Simulation summary

Calculations on trigonal YbGeTeO<sub>6</sub> (space group P312, no. 149) with DFT (r2SCAN) yield a Fermi-level DOS including spin-orbit effects of 0.62 per eV per atom. Calculations on hexagonal Mg<sub>4</sub>Ir<sub>2</sub>InSi (space group P-6m2, no. 187) with DFT (r2SCAN) yield a Fermi-level DOS including spin-orbit effects of 0.57 per eV per atom. Calculations on monoclinic Ca<sub>2</sub>ZrTaN<sub>4</sub> (space group P2/m, no. 10) with DFT (r2SCAN) yield a Fermi-level DOS including spin-orbit effects of 0.20 per eV per atom and a binding energy per atom relative to free atoms (SOC included) of 6.16 eV/atom. With DFT (r2SCAN), we obtain for rhombohedral Ta<sub>2</sub>CrCo<sub>3</sub> (space group R-3m, no. 166) a Fermi-level DOS including spin-orbit effects of 0.83 per eV per atom and a binding energy per atom relative to free atoms (SOC included) of 5.46 eV/atom. Calculations on orthorhombic Ta<sub>2</sub>NiPd<sub>6</sub> (space group Fmmm, no. 69) with DFT (r2SCAN) yield a Fermi-level DOS including spin-orbit effects of 0.74 per eV per atom. With DFT (r2SCAN), we obtain for hexagonal LaPt<sub>3</sub>Cu<sub>2</sub> (space group P6/mmm, no. 191) a Fermi-level DOS including spin-orbit effects of 0.45 per eV per atom and a binding energy per atom relative to free atoms (SOC included) of 5.24 eV/atom. Calculations on Sr11CaSb9 (space group Iba2) with r²SCAN+rVV10 yield a Fermi-level DOS including spin-orbit effects of 0.32 per eV per atom. With DFT (r2SCAN), we obtain for orthorhombic Pd<sub>5</sub>Sn<sub>2</sub> (space group Cccm, no. 66) a Fermi-level DOS including spin-orbit effects of 0.37 per eV per atom. With DFT (r2SCAN), we obtain for orthorhombic FePd<sub>5</sub>Pt<sub>2</sub> (space group Pbam, no. 55) a Fermi-level DOS including spin-orbit effects of 0.88 per eV per atom. Calculations on Pd9Au2Sb (space group P4/mmm) with DFT (r2SCAN) yield a Fermi-level DOS including spin-orbit effects of 0.74 per eV per atom. With DFT (r2SCAN), we obtain for hexagonal Y<sub>2</sub>Rh<sub>3</sub>Sb (space group P6<sub>3</sub>/mmc, no. 194) a Fermi-level DOS including spin-orbit effects of 0.45 per eV per atom. Calculations on orthorhombic WCr<sub>3</sub>B<sub>4</sub> (space group Imm2, no. 44) with DFT (r2SCAN) yield a Fermi-level DOS including spin-orbit effects of 0.34 per eV per atom and a binding energy per atom relative to free atoms (SOC included) of 5.75 eV/atom. Calculations on hexagonal Nd<sub>3</sub>MnBi<sub>5</sub> (space group P6<sub>3</sub>/mcm, no. 193) with r²SCAN+rVV10 (remark: 4f levels left out) yield a Fermi-level DOS including spin-orbit effects of 0.45 per eV per atom. Calculations on tetragonal NbIr<sub>4</sub>Al<sub>5</sub> (space group P4/mmm, no. 123) with DFT (r2SCAN) yield a Fermi-level DOS including spin-orbit effects of 0.21 per eV per atom and a binding energy per atom relative to free atoms (SOC included) of 5.87 eV/atom. Calculations on tetragonal RhPtGaAl (space group P4mm, no. 99) with DFT (r2SCAN) yield a Fermi-level DOS including spin-orbit effects of 0.39 per eV per atom. Calculations on orthorhombic Sr<sub>3</sub>Pt<sub>2</sub>Sn<sub>2</sub> (space group Pbcm, no. 57) with DFT (r2SCAN) yield a Fermi-level DOS including spin-orbit effects of 0.37 per eV per atom. Calculations on LaAu3Si2 (space group C2/m) with DFT (r2SCAN) yield a Fermi-level DOS including spin-orbit effects of 0.33 per eV per atom. With DFT (r2SCAN), we obtain for hexagonal La<sub>6</sub>FeSn<sub>2</sub> (space group P-62m, no. 189) a Fermi-level DOS including spin-orbit effects of 0.63 per eV per atom. With r²SCAN+rVV10, we obtain for tetragonal AgAl<sub>2</sub>Te<sub>4</sub> (space group P-42m, no. 111) a Fermi-level DOS including spin-orbit effects of 0.43 per eV per atom. Calculations on tetragonal Ba<sub>5</sub>SiAt<sub>4</sub> (space group I4/m, no. 87) with r²SCAN+rVV10 yield a Fermi-level DOS including spin-orbit effects of 0.52 per eV per atom. Calculations on tetragonal Ca<sub>2</sub>Ag<sub>4</sub>Ga<sub>3</sub>Sn (space group P-4m2, no. 115) with DFT (r2SCAN) yield a Fermi-level DOS including spin-orbit effects of 0.43 per eV per atom. Calculations on monoclinic Sc<sub>2</sub>Hf<sub>6</sub>Zr (space group C2/m, no. 12) with DFT (r2SCAN) yield a Fermi-level DOS including spin-orbit effects of 0.83 per eV per atom and a binding energy per atom relative to free atoms (SOC included) of 5.50 eV/atom. Calculations on tetragonal Sc<sub>2</sub>OsZn (space group P4/mmm, no. 123) with DFT (r2SCAN) yield a Fermi-level DOS including spin-orbit effects of 0.49 per eV per atom and a binding energy per atom relative to free atoms (SOC included) of 4.81 eV/atom. Calculations on monoclinic La<sub>7</sub>Sn<sub>3</sub> (space group C2/m, no. 12) with DFT (r2SCAN) yield a Fermi-level DOS including spin-orbit effects of 1.05 per eV per atom. With DFT (r2SCAN), we obtain for monoclinic Mg<sub>3</sub>In<sub>2</sub>Sn<sub>3</sub> (space group C2, no. 5) a Fermi-level DOS including spin-orbit effects of 0.40 per eV per atom. Calculations on monoclinic AgBiSn<sub>2</sub>Te<sub>4</sub> (space group P2/m, no. 10) with r²SCAN+rVV10 yield a Fermi-level DOS including spin-orbit effects of 0.19 per eV per atom. Calculations on tetragonal Y<sub>2</sub>Ir<sub>4</sub>AlGe<sub>3</sub> (space group P-4m2, no. 115) with DFT (r2SCAN) yield a Fermi-level DOS including spin-orbit effects of 0.53 per eV per atom. Calculations on orthorhombic ScMn<sub>3</sub>Pt<sub>4</sub> (space group Pmma, no. 51) with DFT (r2SCAN) yield a Fermi-level DOS including spin-orbit effects of 0.39 per eV per atom and a binding energy per atom relative to free atoms (SOC included) of 5.12 eV/atom. With DFT (r2SCAN), we obtain for tetragonal Ca<sub>2</sub>AgSn<sub>5</sub> (space group I-42m, no. 121) a Fermi-level DOS including spin-orbit effects of 0.42 per eV per atom. With DFT (r2SCAN), we obtain for cubic Sc<sub>7</sub>Sn (space group Fm-3m, no. 225) a Fermi-level DOS including spin-orbit effects of 0.71 per eV per atom. With DFT (r2SCAN), we obtain for monoclinic RhPtGe<sub>2</sub> (space group P2<sub>1</sub>/m, no. 11) a Fermi-level DOS including spin-orbit effects of 0.14 per eV per atom. Calculations on tetragonal VMnIr<sub>2</sub> (space group P4/mmm, no. 123) with DFT (r2SCAN) yield a Fermi-level DOS including spin-orbit effects of 0.83 per eV per atom and a binding energy per atom relative to free atoms (SOC included) of 5.66 eV/atom.